First-principles data

With binary-encounter-Bethe (BEB) theory on G0W0 levels//ωB97X-D3(BJ), we obtain for gaseous B(NH2) (name: amidoboron) (remark: not checked against measurements) a total electron impact ionisation cross-section at 10 eV of 0.163 Å², a total electron impact ionisation cross-section at 12 eV of 0.539 Å², a total electron impact ionisation cross-section at 15 eV of 1.21 Å², a total electron impact ionisation cross-section at 20 eV of 2.15 Å², a total electron impact ionisation cross-section at 30 eV of 3.55 Å² and a total electron impact ionisation cross-section at 50 eV of 4.64 Å².
Calculations on the intermediate in the aqueous cleavage of the Si-O bond of Si(CH3)2(OH)-OSi(OH)3 (a cluster model of a low-k organosilicate) by F⁻ (3 further explicit waters, etchant at 1 mol/L, associative path; at this point: adduct) with ωB97M-V/SMD//B3LYP-D4 yield a Si-O WBO (bond to leaving group) of 0.68, a q$_{IAO}$(central Si) of 1.70 e, a q$_{IAO}$(leaving O) of -1.01 e and a Wiberg bond order (WBO) of the new silicon–fluorine bond of 0.39.
Calculations on Al migration by the interstitial mechanism in NbSi2 (space group P6222) with PBEsol on r2SCAN geometries (remark: not checked against measurements) yield a migration barrier in all three dimensions of 0.69 eV and a dissolution energy of Al at the rate-limiting saddle point (reference: bulk aluminum) of 4.21 eV.
With PBEsol on HSE06 geometries, we obtain for the Sr–W complex (Sr$_\text{Hf}$–W$_\text{Hf}$) in hafnium zirconate (space group Pc, #7) (polar orthorhombic phase, Hf and Zr in alternate (001) planes, charge +1, spin 1/2, about C1 symmetry) (remark: this charge is never the stable one) a spin population summed over all Hf atoms of -0.01 electrons, a spin population summed over all O atoms of 0.99 electrons, a spin population summed over all Sr atoms of 0.02 electrons, a spin population summed over all W atoms of 0.00 electrons and a spin population summed over all Zr atoms of 0.00 electrons.